DFT results

We ran RPBE//r2SCAN+rVV10 on the reaction NH2* + H2O2 → OOH* + NH3 (surface group's replacement) on β-Si3N4(0001) with 6.0 NH2 and 6.0 NH per nm² (1.50 nm² cell) (remark: not checked against measurements) and found that its adsorption energy before reaction (negative if bound) is -0.23 eV, its reaction energy (from the separated reactants to the separated products) is -0.38 eV, its reaction energy (from the separated reactants to the separated products, at the best site found) is -0.55 eV, its reaction energy (from the separated reactants to the adsorbed products, before desorption) is -0.37 eV and its desorption energy of the gaseous product is -0.01 eV.
When a ferroelectric Pca2_1 HfO2(001) film sandwiched between Ti-terminated TiN(111) electrodes under short-circuit conditions (8 cation planes thick, rock-salt TiN strained to fit the film, abrupt single-domain model, polarization counted from cubic fluorite, with 1/2 O removed for each outermost cation at its top interface, polarized away from the top interface) is calculated with LDA on r2SCAN+rVV10 geometries (remark: not checked against measurements), the shift of the top interface's electron barrier from the stoichiometric interface's is 0.06 eV.
We ran DD-PBE0 on HSE06 geometries on F on O's site next to Zr on Hf's site in HfO2 [Pca21] (charge 0, spin 1/2, on the O site with 3 Hf at a mean 2.10 Å, about C1 symmetry, nucleus: F with 1 Zr at 2.21 Å, 2 Hf at 2.24 to 2.26 Å and 1 O at 2.45 Å, part of the defect, 2.21 Å from the atom with the most spin) (remark: the electron may be partly the host's own) and found that its isotropic ¹⁹F hyperfine coupling a is -3.46 MHz, its axial ¹⁹F hyperfine coupling b (A∥ = a + 2b) is 8.60 MHz and its net spin on the atom (in its Voronoi cell) is 0.019 electrons.
We ran r2SCAN on r2SCAN+rVV10 geometries on the adsorbed product of the step O-H* + Ta(NtBu)(NEt2)3 → O-Ta(NtBu)(NEt2)2* + HNEt2 on a-InGaZnO4 (6.9 OH/nm²) (θ = 0.86 nm⁻²) (remark: one small patch, and a learned potential made the glass; the surface is metastable, as it has a lower form; the product may have lower forms) and found that its shift of the vacuum level by the adsorbate (relative to the adsorbate-free surface) is -0.14 eV.
We ran harmonic transition-state theory on r2SCAN+rVV10//rev-vdW-DF2 on CH3N(CH3)CH2CH* → CH3N(CH3)CHCH* + H* on the Al-terminated NiAl(100) surface (remark: the same calculation in rev-vdW-DF2 missed its lab check on barriers) and found that its log10 of the forward rate constant in s⁻¹ (200 °C) is 5.1, its log10 of the forward rate constant in s⁻¹ (300 °C) is 6.5, its log10 of the forward rate constant in s⁻¹ (400 °C) is 7.6 and its log10 of the backward rate constant in s⁻¹ (300 °C, per site at unit coverages) is 1.8.
When a Zn atom (bonded to 5 O; to 4 O without the defect; 3.44 Å from the defect) at an O vacancy (charge +2; the missing O was bonded to 2 In and 2 Zn; nearest metals Zn at 2.2 Å, In at 2.5 Å, Zn at 2.6 Å, In at 2.6 Å and Zn at 3.3 Å) in amorphous In-Zn mixed oxide with a molar In-to-Zn ratio of 1:2 is calculated with HSE06 on r2SCAN geometries (remark: such values missed their lab check; a learned potential made the glass), the quadrupole coupling C_Q of ⁶⁷Zn is -7.9 MHz.
We ran PBEsol + non-self-consistent spin-orbit coupling on rescaled r2SCAN geometries on a free-standing (110) slab, 1.18 nm thick, of HfSi2 [#63] (20 atomic planes, both surfaces truncated at the Si plane 0.38 Å above the next Si plane) and found that its density of states at the Fermi level is 0.299 states/(eV atom).
When the Ga–H complex (Ga_Si–H_i) in 4H-CSi [#186] (quasi-cubic Si site, spin moment 1 μB in charge state -1 and 0 μB in charge state -2) is calculated with DD-r2SCAN (remark: one charge is never the lowest (negative U); the pair isn't bound at some charges), the mass-weighted displacement ΔQ between the charge states (-1/-2) is 1.14 amu^½ Å and the largest displacement of an atom between the charge states (-1/-2) is 0.22 Å.